Calculated properties

Formula, Space group, System, Functional, Remark, Result
θ-Al2O3, C2/m, "Mg on Al's site next to interstitial H, charge +1, spin 1/2, on the Al site with 6 O at a mean 1.93 Å, about C1 symmetry, nucleus: O with 3 Al at 1.76 to 1.90 Å, 2.94 Å from the atom with the most spin", PBEsol on HSE06 geometries, "HSE06, which gave the structure, may spread the hole too far", "¹⁷O A_iso -5.46 MHz; axial component of the ¹⁷O hyperfine tensor, (A∥ − A_iso)/2 -10.4 MHz; quadrupolar coupling constant χ of oxygen-17 1.69 MHz; spin density integrated over the atom's Voronoi cell 0.066 electrons"
gaseous TaCl3(OiPr)2⁻, -, "doublet, anion of: trichlorodiisopropoxotantalum", ωB97X-D3(BJ), -, highest Hirshfeld atomic spin density on any Cl atom 0.07; Hirshfeld spin population on each isopropoxo ligand 0.01
β-Si3N4(10-10) surface terminated with 4.5 NH2 and 4.5 NH per nm², -, "band of the rock of CH3 bonded to N (mixed with the antisymmetric N-C stretch of CH3 bonded to N; the 3rd highest in wavenumber of 3 such; 6 modes per cell) at the reacting site after the step N-H* + Hf(NMe2)4 → N-Hf(NMe2)3* + HNMe2, simulation cell of 1.3 nm²", DFT (PBEsol), such values missed their lab check in r2SCAN+rVV10; the product may have lower forms, intensity-weighted band center in the harmonic approximation 1037 1/cm
monoclinic As2Se3, -, "substitutional vanadium impurity at the As site, 4e site, 3-fold Se coordination, ⟨d⟩ = 2.42 Å", hybrid DFT (HSE06), this method missed its lab check on levels, 300 K emission peak width (FWHM) for capture of a VBM hole by the -1 charge state 0.30 eV